ordered LaAl₀.₂₅Ga₀.₇₅ [Cm, No. 8] ((001) biaxial strain, ε = -1%) was studied in DFT-HSE06, where its calculated band gap equals 0.0 eV.
Si₆GeC₅ [P31m, No. 157] (+4.5% [1-100]/[0001] shear strain) was studied in AM05, where its calculated band gap equals 1.3 eV.